## wurtzite indium nitride (P63mc), F(N)
r2SCAN results
nearest-neighbor F-In distance (charge state +2): 2.40 Å
distance of the F atom from the lattice site, charge +2: 0.01 Å

## zinc-blende InAs (F-43m), F on As's site
HSE06 results
remark: this charge state isn't settled
nearest-neighbor F-In distance (charge state +2): 2.25 Å
distance of the F atom from the lattice site, charge +2: 0.77 Å

## bixbyite indium oxide, F(i)
HSE06 results
nearest-neighbor F-In distance (charge state +1): 2.27 Å
nearest-neighbor F-In distance (charge state 0): 2.14 Å
nearest-neighbor F-In distance (charge state -1): 2.23 Å